Within DFT-r2SCAN, Sr₁₀(AsO₄)₆S (P3̄, #147) is found to have an average Bader volume per Sr atom of 17.4 Å3, an average Bader volume per As atom of 7.7 Å3, an average Bader volume per O atom of 16.1 Å3 and an average Bader volume per S atom of 37.0 Å3.

Within r2SCAN+rVV10, KAlSnS₄ (I4̄, #82) is found to have a distance to the convex hull of 71 meV/atom, a cohesive energy E_c of 3.95 eV/atom, a mass density of 2.71 g/cm³ and a ΔE_f with SOC of -1.027 eV/atom.